Calculations on TiTe5 (Cmmm) with MACE-MPA-0 (machine-learned potential) yield a volume per atom of 29.9 Å3/atom. Calculations on Co1 Li1 Se2 (R-3m) with r2SCAN yield a volume per atom of 16.8 Å3/atom. Calculations on VReFe4 (F-43m) with r2SCAN (remark: doubtful) yield a volume per atom of 12.5 Å3/atom. Calculations on Fe3 V1 (Pm-3n) with HSE06 (remark: doubtful) yield an electronic density of states near the Fermi level (within about 0.2 eV) of 0.449 states/eV per atom, a spin polarization around the Fermi energy of -9.56 % and a maximum local spin moment of 2.815 μB. Calculations on V2TiZr2N5 (R3m) (+0.75% uniaxial strain along [0001]) with r2SCAN yield a volume per atom of 10.2 Å3/atom. With MGGAC, we obtain for Ag1 Au1 S4 Si1 Zn1 (I-4) (+2% biaxial strain in the (001) plane, other dimensions held) a calculated bandgap of 1.56 eV. With HISS, we obtain for Au1 Fe1 Pd4 (Pmmm) (spins up-down-up-down) a net spin moment of 0.02 μB/atom. With rev-vdW-DF2, we obtain for Mo4 Se1 Te7 (Cm) (-3.6% biaxial strain in the (100) plane, other dimensions held) (remark: doubtful) a CBM effective mass of 0.40 m0. With EAM (force field), we obtain for Fe1 Ni1 Pd2 (I4/mmm) a bulk elastic modulus of 169 GPa. With r2SCAN, we obtain for O2 Sn1 (Ama2) a threshold energy for strong absorption (10 per micrometer) of 3.495 eV, a reflectivity at 589 nm of 7.459 %, an index of refraction n for 589 nm light of 1.752, an imaginary part of the refractive index at 589 nm of 0.000 and an index of refraction n for 193 nm light of 1.539. As measured, O2 Sn1 (rutile, P42/mnm) has a refractive index of 1.9968 (tetragonal). With HSE06, we obtain for L10 AuCu (P4/mmm) (-4.5% biaxial strain in the (100) plane) (remark: doubtful) a strain energy of 32.15 meV/atom. With HSE06, we obtain for BaPtSi3 (I4mm) (-4.5% biaxial strain in the (001) plane) a lowest ω_opt(Γ) (< 0 if imaginary) of 129.0 cm^-1. Calculations on Al3 As4 In1 (Pmm2) with sX-LDA yield a calculated bandgap of 1.67 eV. Calculations on NaBa2O6I (Fm-3m) with SevenNet-l3i5 (machine-learned potential) yield a volume per atom of 15.1 Å3/atom. Calculations on TaTiRu2 (Pmma) (+1.5% biaxial strain in the (010) plane) with OFR2 yield an electronic density of states near the Fermi level (within about 0.2 eV) of 0.634 states/eV per atom. With r2SCAN, we obtain for LaRu2Si (Cmcm) (at 16 GPa) a maximum first-shell Si–neighbour separation r_max of 2.384 angstrom and a volume strain εV of -8.930 %.